{"formula": "4H-SiC", "case": "vacancy on the C sublattice next to a vacancy on the C sublattice, 4H polytype, charge +1, spin 1/2, on the hexagonal site of C and the quasi-cubic site of C, about Cs symmetry, nucleus: Si with 3 C at 1.87 to 1.91 Å and 1 Si at 2.62 Å, with the most spin, mean of 2 alike", "xc": "HSE06", "remark": "the isotropic part lacks core polarization", "eigenvalue of A(²⁹Si) closest to zero [MHz]": -191, "²⁹Si A-tensor principal component of second-largest magnitude [MHz]": -193, "²⁹Si principal hyperfine coupling constant of largest magnitude [MHz]": -284}
{"formula": "Si-I", "case": "substitutional Zn atom next to an interstitial Cu atom, charge +1, spin 1, about C3v symmetry, nucleus: Si with 4 Si at 2.35 to 2.37 Å, 2.35 Å from the atom with the most spin, mean of 6 alike", "xc": "HSE06", "remark": "the ground state is unsure; probably depends on the cell's size; the isotropic part lacks core polarization", "eigenvalue of A(²⁹Si) closest to zero [MHz]": 1.52, "²⁹Si A-tensor principal component of second-largest magnitude [MHz]": 2.03, "²⁹Si principal hyperfine coupling constant of largest magnitude [MHz]": -3.83}
{"formula": "zinc-blende SiGe", "sg": "F-43m", "case": "P on Ge's site next to a vacancy of Si, an ordered alloy, charge 0, spin 1/2, about Cs symmetry, nucleus: Si with 4 Ge at 2.40 Å, 6.08 Å from the atom with the most spin", "xc": "HSE06", "remark": "the isotropic part lacks core polarization", "eigenvalue of A(²⁹Si) closest to zero [MHz]": -9.43, "²⁹Si A-tensor principal component of second-largest magnitude [MHz]": -9.93, "²⁹Si principal hyperfine coupling constant of largest magnitude [MHz]": -15.9}
{"formula": "β-Si3N4", "sg": "P63/m", "case": "C on N's site next to C on N's site, charge -1, spin 1/2, on the N site with 3 Si at a mean 1.73 Å and the N site with 3 Si at a mean 1.73 Å, about C3h symmetry, nucleus: Si with 4 N at 1.73 to 1.74 Å, 4.35 Å from the atom with the most spin, mean of 6 alike", "xc": "HSE06", "remark": "this charge is never the stable one; the isotropic part lacks core polarization", "eigenvalue of A(²⁹Si) closest to zero [MHz]": -0.85, "²⁹Si A-tensor principal component of second-largest magnitude [MHz]": -0.98, "²⁹Si principal hyperfine coupling constant of largest magnitude [MHz]": -1.42}
{"formula": "alpha-quartz SiO2", "case": "Cr replacing Si, charge +1, spin 1/2, about C2 symmetry, nucleus: Si with 4 O at 1.59 to 1.69 Å, 3.15 Å from the atom with the most spin, mean of 2 alike", "xc": "HSE06", "remark": "the isotropic part lacks core polarization", "eigenvalue of A(²⁹Si) closest to zero [MHz]": -10.0, "²⁹Si A-tensor principal component of second-largest magnitude [MHz]": -10.3, "²⁹Si principal hyperfine coupling constant of largest magnitude [MHz]": -13.6}
{"formula": "sinoite (Si2N2O)", "case": "vacancy on the O sublattice next to a vacancy on the O sublattice, charge +1, spin 1/2, about Cs symmetry, nucleus: Si with 1 O at 1.63 Å and 3 N at 1.72 to 1.75 Å, 2.99 Å from the atom with the most spin, mean of 2 alike", "xc": "HSE06", "remark": "this charge is never the stable one; the isotropic part lacks core polarization", "eigenvalue of A(²⁹Si) closest to zero [MHz]": -6.53, "²⁹Si A-tensor principal component of second-largest magnitude [MHz]": -6.79, "²⁹Si principal hyperfine coupling constant of largest magnitude [MHz]": -9.36}